First-principles data

1. corundum (Al₂O₃), Mg-on-Al substitution neighboring a H interstitial, charge -1, spin 1/2, about C3 symmetry, nucleus: Al with 6 O at 1.83 to 2.02 Å, 3.65 Å from the atom with the most spin, mean of 3 alike: HSE06 hybrid DFT (remark: this charge is never the stable one) quadrupole coupling eQVzz/h of ²⁷Al 2.22 MHz, field-gradient asymmetry η 0.34, net spin on the atom (in its Voronoi cell) 0.001 electrons